DFT results

CuSiO3 (Pnma) | r2SCAN+U+rVV10 | energy of formation: -2.1 eV per atom